First-principles data

B3 aluminum phosphide, La_Al; DD-RSH-CAM (remark: this charge state isn't settled); distance from the La atom to its nearest neighbour, P (charge +2) 2.79 Å; displacement of the La atom from the lattice site (charge +2) 1.02 Å; distance from the La atom to its nearest neighbour, P (charge +1) 2.72 Å; displacement of the La atom from the lattice site (charge +1) 0.79 Å; distance from the La atom to its nearest neighbour, P (charge 0) 2.70 Å; displacement of the La atom from the lattice site (charge 0) 0.72 Å